{"compound": "reaction Ru(dmpd)* → Ru(CH3C(CH)CHC(CH2)CH3)* + H* on Ru(10-15)", "system": "dmpd: 2,4-dimethylpentadienyl", "method": "RPBE//rev-vdW-DF2", "activation barrier relative to the adsorbed reactant [eV]": 1.14}
{"compound": "an O vacancy holding one H in amorphous In-Ga oxide (In:Ga = 1:1)", "system": "21 sampled sites that can trap electrons, Fermi level at the conduction band minimum", "method": "HSE06 (relaxed in HSE06)", "remark": "a learned potential made the glass; not checked against measurements", "fraction of sites with stable charge state +1 [%]": 95, "fraction of sites with stable charge state -1 [%]": 5}
{"compound": "2H-tungsten(IV) selenide", "system": "O_Se-V_W, 2H polytype, at the measured lattice, charge -2, atom: Se with 2 W at 2.47 to 2.52 Å, 2.5 Å from the defect", "method": "r2SCAN ΔSCF", "remark": "such values missed their lab check, which had only other elements; the ground state's spin is unsure", "Se 3d core-level binding energy shift from the defect-free crystal [eV]": -1.81, "initial-state Se 3d binding-energy shift with respect to the pristine crystal [eV]": -1.51, "final-state relaxation contribution to the Se 3d BE shift from the perfect-lattice value [eV]": -0.30}
{"compound": "antipolar orthorhombic Pbca ZrO2 with a boron cation fraction of 12.5% and a compensating oxygen-vacancy concentration of 3.12% of O sites", "system": "stress-free, Zr28B4O62 SQS supercell, one configuration", "method": "r2SCAN+rVV10", "remark": "not checked against measurements; the polar phase is strongly distorted", "E − E_Pca2_1 [meV per formula unit]": -1.5}
{"compound": "β-Si3N4(0001) surface terminated with 6.0 OH nm⁻² and 6.0 NH nm⁻²", "system": "reaction O-H* + Ru(cymene)(chd) → O-Ru(chd)(cymene·H)* (Ru(cymene)(chd) = (1,3-cyclohexadiene)(p-cymene)ruthenium), supercell area 1.50 nm², p_gas = 10 Pa", "method": "transition-state theory on r2SCAN+rVV10", "remark": "this method missed its lab check on sticking probabilities; a lower path may exist; the saddle may be that of another motion; the slab has a lower form; with estimated vibrations", "base-10 logarithm of the Arrhenius A factor for reaction from the adsorbed precursor state in s⁻¹ at 250 °C": 13.1, "log10[k(250 °C)/s⁻¹] for the adsorbed precursor state reacting": -2.7}
{"compound": "reaction Ir(cyclo[CCH2CH2CHCHCH2CH2CH])(EtCp)* → Ir(EtCp)* + cyclo[CCH2CH2CHCHCH2CH2CH]* on Si-terminated IrSi(011) (axes b < a < c)", "method": "harmonic transition-state theory on rev-vdW-DF2", "remark": "this method missed its lab check on barriers; the path may rise further; the barrier may be far too high, as the path may not begin at the reactant's lowest pose; only an estimate, as no saddle converged", "base-10 logarithm of the forward reaction rate constant in s⁻¹ at 200 °C": -2.0, "base-10 logarithm of the forward reaction rate constant in s⁻¹ at 300 °C": 1.0, "base-10 logarithm of the forward reaction rate constant in s⁻¹ at 400 °C": 3.1, "lg(k_rev/s⁻¹) at 300 °C, site-normalised, unit coverages": -6.7}
{"compound": "wurtzite AlN doped with 50% Sc on the cation sites", "system": "stress-free, Al24Sc24N48 SQS supercell, one configuration", "method": "r2SCAN+rVV10", "effective coordination number of Al": 3.9, "mean bond length at Al sites [Å]": 1.914, "effective coordination number of Sc": 4.1, "mean bond length at Sc sites [Å]": 2.097, "effective coordination number of N": 3.8, "mean bond length at N sites [Å]": 1.985}
{"compound": "PH3 adsorbed at the a-Al2O3 surface with an F density of 7.2 per nm²", "system": "non-dissociative adsorption, θ = 0.90 nm⁻²", "method": "r2SCAN+rVV10", "remark": "one small patch, and a learned potential made the glass; the surface is metastable, as it has a lower form", "surface deformation energy [eV]": 0.31, "adsorbate deformation energy [eV]": 0.09, "interaction energy of the strained adsorbate and surface in the distortion/interaction analysis [eV]": -1.26, "non-local dispersion part of the adsorption energy [eV]": -0.13, "change in zero-point energy upon adsorption [eV]": 0.08, "maximum harmonic frequency of the adsorbate [cm⁻¹]": 2482}
{"compound": "Pd (palladium)", "space_group": "Fm-3m, #225", "system": "point defect C_i, preferred site, C with 6 Pd nearest neighbors, CH4 as C source and H2 as by-product", "method": "r2SCAN+rVV10 on rescaled r2SCAN geometries", "remark": "the same calculation in r2SCAN missed its lab check on heats of solution; run without spin, though r2SCAN would give the crystal moments", "E_sol (no ZPE) [eV]": 1.64, "solution energy including r2SCAN zero-point energy [eV]": 1.07}
{"compound": "a-InGaZnO4", "system": "Ga atom (bonded to 4 O; 2.46 Å from the defect) at interstitial H (charge +1; as a hydroxyl; nearest metals Zn at 2.3 Å, Ga at 2.5 Å, Zn at 2.6 Å, Ga at 2.7 Å and Zn at 3.4 Å)", "method": "LAK on r2SCAN geometries", "remark": "such values missed their lab check; a learned potential made the glass", "quadrupole interaction constant C_Q of the ⁷¹Ga nucleus [MHz]": 11.6}
{"compound": "diamond cubic elemental silicon", "system": "point defect Ru_i, charge -1, spin 1/2, about D2d symmetry, nucleus: Si with 4 Si at 2.35 to 2.36 Å, 4.48 Å from the atom with the most spin, mean of 4 alike", "method": "r2SCAN on HSE06 geometries", "remark": "the isotropic part lacks core polarization", "isotropic ²⁹Si hyperfine parameter A_iso [MHz]": 2.90, "b(²⁹Si) (A∥ = a + 2b) [MHz]": -0.40}
{"compound": "(CH3)3CNH2(ads) → CH3C(CH3)CH3(ads) + NH2(ads) on mixed-terminated (N/Ti) TiN(100)", "method": "r2SCAN+rVV10//rev-vdW-DF2", "remark": "the same calculation in rev-vdW-DF2 missed its lab check", "activation barrier relative to the adsorbed reactant [eV]": 1.62, "transition-state energy relative to the gas-phase reactant [eV]": 0.41}
{"compound": "InAs (indium monoarsenide)", "space_group": "F-43m, #216", "system": "four-layer hexagonal inclusion on (111), two-interface total", "method": "PBEsol on r2SCAN geometries", "fault-induced potential step ΔV (electron potential energy), crossing towards the cation face [eV]": 0.034}
{"compound": "fluorine incorporated in place of oxygen in the amorphous Ga2O3 network", "system": "on a threefold-coordinated O site with Ga neighbors at 1.86, 1.89 and 1.96 Å in the pristine host", "method": "HSE06 (relaxed in HSE06)", "remark": "a learned potential made the glass; not checked against measurements; one site in one model; includes a lasting rearrangement of the glass", "Ec − ε(+1/-1) [eV]": -0.05}
{"compound": "Mo (molybdenum)", "space_group": "Im-3m, #229", "system": "isolated 1.1 nm thick (100) slab, 7-atomic-layer film with current flowing along [011] at 300 K", "method": "DFT (r2SCAN)", "remark": "not checked against measurements; magnetic here, unlike the bulk, perhaps spuriously; functionals differ widely on its moments", "ballistic conductance divided by width (Gb/W) [G₀/nm]": 12.8, "conductance per unit cross-section in the ballistic limit [×10¹⁵ S/m²]": 0.901, "ballistic conductance per unit area relative to bulk": 0.783, "conductivity relative to bulk at the same constant relaxation time": 0.425, "majority-spin ballistic conductance fraction G_maj/(G_maj + G_min) [%]": 57}
{"compound": "gas-phase dissociation Si(iPr)Cl2⁻ → Si(iPr)Cl + Cl⁻", "method": "ωB97M-V//ωB97X-D3(BJ)", "remark": "not checked against measurements", "dissociation energy (T = 0 K) [eV]": 2.07}
{"compound": "hydroxylated (101) face of α-cristobalite SiO2 with 4.9 OH nm⁻² present as single silanols", "system": "band of the bend of OH bonded to Hf and Si (one mode per cell) at the reacting site before the step O-HfCl3* + H2O → O-HfCl2(OH)* + HCl (earlier: HfCl4 binds at O-H and loses Cl as HCl), lateral cell size 1.6 nm²", "method": "r2SCAN+rVV10", "remark": "such values missed their lab check in r2SCAN+rVV10", "vibrational frequency in the harmonic approximation [cm⁻¹]": 1136, "harmonic vibrational frequency upon H-to-D isotopic substitution [cm⁻¹]": 870}
{"compound": "undercoordinated Si atom with three C neighbours near the interface of 4H-SiC/SiO2 on the polar faces of the 4H-SiC", "system": "0.8 Å into the 4H-SiC from interface 1, the Si face, (0001), of 4H-SiC against SiO2, total charge 0, reaction: Si• + H2O → Si-OH + H", "method": "LC-ωPBE", "remark": "one path at one site in one model; the released atom ends up bonded, not free; not checked against measurements", "energy of the initial state with respect to the neutral dangling bond plus free H2O [eV]": -0.28, "TS energy referenced to the separated reactants, neutral dangling bond and gas-phase H2O [eV]": 1.06, "energy of the reaction-path end point relative to the neutral dangling bond and H2O at infinite separation [eV]": -1.91}
{"compound": "adsorbed MoO2Cl2 on a bare β-Mo2N (001) surface", "system": "non-dissociative adsorption, θ = 0.69 nm⁻²", "method": "vdW-DF2", "remark": "the surface is metastable, as it has a lower form", "shortest adsorbate–surface O–Mo distance [Å]": 2.02}
{"compound": "SiH4/a-HfO2 with 6.7 surface OH groups per nm²", "system": "non-dissociative adsorption, θ = 0.84 nm⁻²", "method": "RPA+rSE@PBEsol//r2SCAN+rVV10", "remark": "not checked against measurements; one small patch, and a learned potential made the glass", "adsorption energy, defined as E(adsorbate/surface) − E(surface) − E(free adsorbate) [eV]": -0.41}
{"compound": "Co(tmeda) adsorbed on Co/Si-terminated CoSi2(110)", "system": "tmeda: tetramethylethylenediamine", "method": "rev-vdW-DF2", "q_ads (Bader) [e]": 0.15, "ΔWF on adsorption, 1.21 nm² per adsorbate [eV]": -1.56, "maximum harmonic vibrational wavenumber of the adsorbate [cm⁻¹]": 3033}
{"compound": "reactant complex of the gas-phase ligand exchange Ir(MeCp)(chd) + AlCl3 → Ir(chd)Cl + Al(MeCp)Cl2", "system": "singlet; chd: 1,3-cyclohexadiene", "method": "ωB97X-D3(BJ)", "S_rel (298 K, 1 bar, separated reactants as zero) [J/(mol K)]": -172.7, "Hirshfeld charge of the first reactant fragment [e]": 0.34}
{"compound": "isolated neutral Al–Re diatomic system", "system": "lowest-lying state found, classical elastic scattering, repulsive part of the interaction, vs. relative kinetic energy", "method": "scalar-relativistic LDA", "remark": "not checked against measurements", "transport cross-section σtr at E = 100 eV [Å²]": 3.83, "transport cross-section σtr at E = 300 eV [Å²]": 2.34, "transport cross-section σtr at E = 1000 eV [Å²]": 1.21, "transport cross-section σtr at E = 3000 eV [Å²]": 0.614}
{"compound": "substitutional Si impurity at a lattice site 2.2 Å beneath the (110) surface of Nb", "method": "rev-vdW-DF2", "height h of Si above the top atoms of the bare surface [Å]": -2.31, "Δr(Si) relative to the lattice site [Å]": 0.06, "shortest Si–Nb distance [Å]": 2.80, "Si Bader charge [e]": -0.88, "max. host atom displacement [Å]": 0.13}